DFT-r2SCAN gives an In atom (bonded to 6 O at 2.12 to 2.36 Å) in indium gallium oxide (amorphous, 1 In per 2 Ga) (defect-free, quenched sample 6) (remark: such values missed their lab check, which had only other elements; a learned potential made the glass) a QCC C_Q for In-115 of -147 MHz and a quadrupolar asymmetry parameter η_Q of 0.34.

rev-vdW-DF2 gives atomic Si adsorbed on Rh(211) precovered with 4.5 Si per nm² (1.78 nm² cell) (remark: this method missed its lab check on clean surfaces; the clean surface's cell may differ in width) a change in E_ads with respect to the pristine surface (positive = less strongly bound) of 0.74 eV.

DFT-HSE06 predicts that substitutional Zn on the Ge site in rutile germanium dioxide (charge -1, spin 1/2, about D2h symmetry, nucleus: O with 2 Ge at 1.84 to 1.87 Å and 1 Zn at 1.95 Å, 1.95 Å from the atom with the most spin, mean of 4 alike) has an isotropic ¹⁷O hyperfine constant A_iso of -37.1 MHz, an anisotropic ¹⁷O hyperfine coupling constant b (A∥ = a + 2b) of -29.5 MHz, a nuclear quadrupole coupling constant of ¹⁷O of 8.77 MHz, an electric field gradient asymmetry parameter of 0.17, a N↑ − N↓ in the atom's Voronoi cell of 0.174 electrons and a N_s↑ − N_s↓ in the atom's PAW sphere of 0.006 electrons.

HSE06 ΔSCF on r2SCAN+rVV10 geometries predicts that a Si atom (in a molecule with no bond to the surface; bonded to 2 C and 2 Cl) of intact adsorbed SiMe2Cl2 on a-SiO₂ functionalized with OH at 4.1 groups/nm² (coverage 0.69 per nm²) (remark: its lab check passed, but had no case like this; one small patch, and a learned potential made the glass; the surface is metastable, as it has a lower form) has a Si 2p3/2 BE (vs. E_vac of the adsorbate-free surface, one-point calibration to experiment) of 107.77 eV and a Si 2p3/2 chemical shift referenced to the substrate's own Si 2p3/2 line of -1.14 eV.

r2SCAN+rVV10 with HSE06 band edges predicts that substitutional Mn on the Al site in cubic In₃AlAs₄ (P4̄3m, cubic) (an ordered alloy, in the growth that favours it most, with chemical potentials relative to the elements of -1.04 eV for Mn and -1.22 eV for Al) (remark: the defect may not keep this charge in a larger cell; not checked against measurements) has a ΔE_f(q = +2) with the Fermi energy at the VBM of 1.72 eV and a ΔE_f(q = +1) with the Fermi energy at the VBM of 1.37 eV.

DFT-r2SCAN gives an In atom (with a share of the trapped electrons; neighbours O at 2.10, 2.15, 2.21 and 2.58 Å; H at 2.30 Å; nearest metal In at 2.87 Å; 1.75 Å from the defect) at an O vacancy holding one H (charge -1; as H on metal; the missing O was bonded to 3 In; nearest metals In at 1.8 Å, In at 2.1 Å, In at 2.7 Å, In at 3.5 Å and In at 3.6 Å) in indium zinc oxide (amorphous, 2 In per 1 Zn) (remark: not checked against measurements; a learned potential made the glass; it may ionize in a larger cell; metals trap two of the electrons, and in HSE06 such forms are almost never as stable as charge +1; without the cell's charged background, about 0.2 eV higher per unit of positive charge; with the core hole its sign may differ) an initial-state indium 1s core-electron binding energy minus its mean value in the film without defects of 0.21 eV and a defect-induced initial-state shift in the In 1s binding energy of the same atom of 0.06 eV.

DFT-PBEsol gives cubic HfN (hafnium nitride) (Fm3̄m, cubic) (in shear on (111) along [11-2], other stresses relaxed) (remark: the same calculation in r2SCAN missed its lab check; in r2SCAN an instability sets in before the peak) a theoretical strength in shear τ_th (first local maximum of the Cauchy stress) of 45.3 GPa.

rev-vdW-DF2 predicts that Al(CH3)Cl adsorbed on Al/Cu-terminated θ-CuAl2(101) (remark: this method missed its lab check) has an E_f (vs. Al(s), CH₄(g), HCl(g), H₂(g)) of -1.35 eV.

DD-r2SCAN gives substitutional Si on the Y site in cubic yttrium oxide (on the Y site with 6 O neighbours at a mean 2.28 Å, net spin 1 μB at charge 0 and 0 μB at charge -1, in a metastable form at charge 0) (remark: it has rearranged away from the named sites; one charge is never the lowest (negative U); such values missed their lab check) an energy released on relaxing charge state 0 from the equilibrium geometry of charge state -1 to its own of 1.52 eV, a mean number of phonons emitted (Huang–Rhys factor) on relaxing in charge state 0 from the charge -1 geometry of 34, an effective harmonic phonon energy of the q = 0 potential energy curve in the 0/-1 configuration coordinate diagram of 41 meV, an energy released on relaxing charge state -1 from the equilibrium geometry of charge state 0 to its own of 1.52 eV, a mean number of phonons emitted (Huang–Rhys factor) on relaxing in charge state -1 from the charge 0 geometry of 32 and an effective harmonic phonon energy of the q = -1 potential energy curve in the 0/-1 configuration coordinate diagram of 44 meV.

DFT-HSE06 predicts that substitutional Cl on the O site complexed with an O vacancy defect in monoclinic zirconia (charge +2, spin 1/2, on the O site with 3 Zr at a mean 2.09 Å and the O site with 3 Zr at a mean 2.09 Å, about C1 symmetry, nucleus: O with 4 Zr at 2.08 to 2.33 Å, 5.63 Å from the atom with the most spin) has an isotropic ¹⁷O hyperfine constant A_iso of -7.67 MHz, an anisotropic ¹⁷O hyperfine coupling constant b (A∥ = a + 2b) of -1.06 MHz, a nuclear quadrupole coupling constant of ¹⁷O of 0.95 MHz, an electric field gradient asymmetry parameter of 0.44, a N↑ − N↓ in the atom's Voronoi cell of 0.008 electrons and a N_s↑ − N_s↓ in the atom's PAW sphere of 0.001 electrons.

DFT-HSE06 gives a substitutional Se atom in cubic diamond (carbon) (net spin 0 μB at charge +2 and 1 μB at charge +1) (remark: the carrier changes its orbital on the way; from an extrapolated curve; such barriers missed their lab check, and real ones can be far lower) a classical activation energy for electron capture at charge +2, from the CC diagram of 1.88 eV.

DFT-r2SCAN predicts that a Ga atom (bonded to 4 O; 2.36 Å from the defect) at interstitial H (charge -1; as a hydroxyl; nearest metals Ga at 2.4 Å, Zn at 2.5 Å, Zn at 2.5 Å, Ga at 2.8 Å and Ga at 3.0 Å) in gallium zinc oxide (amorphous, 1 Ga per 1 Zn) (remark: such values missed their lab check; a learned potential made the glass; metals trap two of the electrons) has a NQCC C_Q for Ga-71 of -19.7 MHz and a quadrupolar asymmetry parameter η_Q of 0.56.

optB88-vdW on rev-vdW-DF2 geometries gives an ordered monolayer of the thiol C10H5F17S (R-SH → RS* + ½ H2, R = 1H,1H,2H,2H-perfluorodecyl) on clean Ni(111) (remark: not checked against measurements; a small difference, which magnifies errors) an energy change per molecule added on taking the packing density from 2.40 to 2.75 per nm² (negative if energy is released) of -2.5 eV and an energy change per molecule added on taking the packing density from 2.75 to 3.21 per nm² (negative if energy is released) of -3.8 eV.

LDA on PBEsol geometries gives F atoms randomly occupying interstitial sites in cubic Ta (tantalum) (Im3̄m, cubic) (12.0 per 100 lattice sites) (remark: not fully relaxed) an electronic density of states at the Fermi energy, N(E_F) of 0.88 states/(eV atom).

rev-vdW-DF2 predicts that the elementary step *SiIOH → *SiOH + *I on tetragonal-phase MoSi₂(110) with mixed Mo/Si termination (remark: the saddle has no imaginary mode on a rigid slab) has a Si-I bond length in the transition state (breaking bond) of 2.91 angstrom, a net Bader charge of the adsorbate at the transition state of -0.29 e and a ΔZPE‡ (forward) of -0.01 eV.

r2SCAN+rVV10 gives a neutral C atom on As's site in clean InAs(111)B-2×2 (1.92 nm² cell) a mean length of the C atom's bonds to the host (in an adatom's place) of 1.92 Å, a mean length of the C atom's bonds to the host (in the top atomic layer (a site that bears an adatom)) of 2.18 Å, a mean C–host bond distance, first atomic layer (threefold site) of 2.18 angstrom, an avg. C-host bond length (C in atomic layer 3) of 2.20 angstrom and a mean C-host bond length, fifth atomic layer of 2.23 angstrom.

ωB97X-D3(BJ) gives the gas-phase ligand exchange Hf(N(CH3)2)3Cp + Zn(C2H5)2 → Hf(N(CH3)2)2(C2H5)Cp + Zn(N(CH3)2)(C2H5) a d(Hf-N) for the reacting bond of reactant 1 of 2.05 angstrom, a Mayer bond order in reactant 1 of the Hf–N bond involved in the reaction of 1.04, a q(Hf) (Hirshfeld, reactant 1) of 0.63 e, a length of the zinc–carbon bond that reacts in the second reactant of 1.96 angstrom, a MBO(Zn–C) for the reacting bond in the second reactant of 0.97 and a Hirshfeld charge on Zn in the second reactant of 0.48 e.

PBEsol on HSE06 geometries predicts that substitutional C on the O site complexed with substitutional Sc on the Hf site in ferroelectric orthorhombic hafnium oxide (charge 0, spin 1/2, on the O site with 3 Hf at a mean 2.10 Å, about C1 symmetry, nucleus: O with 3 Hf at 2.04 to 2.12 Å, 2.65 Å from the atom with the most spin) (remark: this charge is never the stable one; the electron may be partly the host's own) has an isotropic ¹⁷O hyperfine constant A_iso of -7.29 MHz, an anisotropic ¹⁷O hyperfine coupling constant b (A∥ = a + 2b) of -3.95 MHz, a nuclear quadrupole coupling constant of ¹⁷O of 1.49 MHz and a N↑ − N↓ in the atom's Voronoi cell of 0.029 electrons.

DFT-PBEsol predicts that tetragonal P42/nmc Hf₀.₅Zr₀.₅O₂ with Sn substituting 6.25% of the cations (clamped to the polar phase's (001) plane at -2% biaxial strain, in its own lowest orientation, one quasi-random Hf15Zr15Sn2O64 cell) (remark: not checked against measurements; the tetragonal cell has distorted in this method) has a calculated band gap (counting any defect levels) of 4.01 eV.

rev-vdW-DF2 predicts that an ordered monolayer of the carboxylic acid C19H38O2 (R-COOH → RCOO* + ½ H2, R = octadecyl) on bare Re(0001) (remark: this kind of calculation missed its lab check) has a most favourable monolayer density in terms of energy per molecule (of 3.81, 4.36 and 5.08) of 4.36 molecules/nm².

harmonic transition-state theory on RPBE//rev-vdW-DF2 gives the reaction Co(tmeda)Cl2* → Co(CH3N(CH3)CH2CHN(CH3)CH3)Cl2* + H* on Si-terminated CoSi2(111) (tmeda: tetramethylethylenediamine) (remark: the barrier may be far too high, as the path may not begin at the reactant's lowest pose; only an estimate, as no saddle converged) a log10 of the rate constant of the forward reaction in s⁻¹ at 200 °C of 2.9, a log10 of the rate constant of the forward reaction in s⁻¹ at 300 °C of 4.7, a log10 of the rate constant of the forward reaction in s⁻¹ at 400 °C of 5.9 and a common logarithm of the reaction probability per molecule striking the surface from the gas at 300 °C of -12.6.

DFT-HSE06 gives Sn on Ga's site near the interface of amorphous SiO2 on amorphous InGaZnO4 (model 2) (3.9 Å into the amorphous InGaZnO4 from interface 1, at a site bonded to 4 O) (remark: one site in one model; shallow levels aren't counted) a lowest-formation-energy charge state across the whole amorphous InGaZnO₄ band gap of 1 e.

DD-PBE0 on HSE06 geometries gives a substitutional Cu atom in diamond-cubic germanium (at the measured lattice, charge -1, spin 1, about C3v symmetry, nucleus: Ge with 4 Ge at 2.45 to 2.46 Å, 8.0 Å from the atom with the most spin, mean of 6 alike) (remark: the ground state is unsure; probably depends on the cell's size; sensitive to the k-mesh; the isotropic part lacks core polarization) an isotropic ⁷³Ge hyperfine constant of -0.49 MHz and a ⁷³Ge dipolar hyperfine constant T (A∥ = a_iso + 2T) of -0.54 MHz.

harmonic transition-state theory on rev-vdW-DF2 predicts that the reaction MoH2Cp2* + H* → MoH2(Cp)* + CpH* on Mo(110) precovered with 11.4 H per nm² (1.75 nm² cell) (remark: this method missed its lab check on clean surfaces' barriers; an adsorbate's ring lies on the surface, and has nearly left its metal; an adsorbed state may be short-lived; the barrier may be far too high, as the path may not begin at the reactant's lowest pose; the barrier may be too low, as DFT didn't follow the whole path; DFT didn't follow the whole path; may be too fast, as any rise to the separated fragments isn't counted) has a log10 of the forward rate constant in s⁻¹ at 200 °C, per site at unit coverages of -7.2, a log10 of the forward rate constant in s⁻¹ at 300 °C, per site at unit coverages of -3.6 and a log10 of the forward rate constant in s⁻¹ at 400 °C, per site at unit coverages of -1.1.